Simulation summary

Compound, Symmetry, Case, Method, Ionization energy [eV]
monoclinic AlNbO4, C2/m, "(010) slab, outermost layer AlNbO4, subsurface AlNbO4, from the bulk band edges", HSE, 9.34
rhombohedral Nb3 O6 Zr1, R-3, "(11-20) slab, outermost layer O, subsurface O, NbO and NbO, from the bulk band edges", r²SCAN, 5.15
monoclinic GaAlO3, -, "(001) slab, outermost layer O, subsurface Al, from the bulk band edges", HSE, 9.29
triclinic K4 Mg1 O12 W3, P-1, "(010) slab, outermost layer O, subsurface K, from the bulk band edges", HSE, 6.97
tetragonal As4 Be1 Cd1 Ge2, I-4, "(001) slab, outermost layer a half-occupied layer of As, subsurface CdGe, from the bulk band edges", r²SCAN, 5.07
monoclinic B4 Fe1 O7, P2_1/m, "(100) slab, outermost layer BO, subsurface 3 O, from the bulk band edges", r²SCAN+U, 5.55
triclinic As2 Ba1 F12, P1, "(001) slab, outermost layer F, subsurface F, F and As, from the bulk band edges", r²SCAN+rVV10, 11.20
monoclinic In3 Sc2 Se6 Y1, C2/m, "(001) slab, outermost layer a half-occupied layer of In, subsurface 3 Se, from the bulk band edges", r²SCAN+rVV10, 3.70
V3AsTe3, P63/m, "(21-31) surface, ending in V over Te, from the bulk band edges", r²SCAN, 4.96
orthorhombic Al4 Mg2 O18 Si5, Cccm, "(111) slab, outermost layer a half-occupied layer of O, subsurface O and Mg, from the bulk band edges", r²SCAN, 7.98
monoclinic Ag2 Hg1 Se2 Sn1 Te2, C2, "(100) slab, outermost layer a half-occupied layer of Ag, subsurface Te, from the bulk band edges", r²SCAN+rVV10, 4.97
monoclinic C14H14Cl2N4Pb, P2/c, "(100) slab, outermost layer a half-occupied layer of Cl, subsurface a half-occupied layer of Pb, H, a half-occupied layer of Cl and C, from the bulk band edges", HSE, 6.68